CuAu-ordered AlAs2Ga in P-4m2, tetragonal by PBE0@PBE → calculated energy gap 2.43 eV
In3O6Sc in R3, rhombohedral by DFT (PBE) → me* 0.25 mₑ
Ni3Sb4O6F6 in I-43m by r2SCAN meta-GGA → maximum spin magnetic moment on a single atom 1.740 Bohr magnetons
O2Si in I41/amd, tetragonal by HSE06@PBE → calculated energy gap 8.37 eV [observed: O2Si (amorphous): band gap 8.8 eV (photoconductivity threshold taken as the gap)]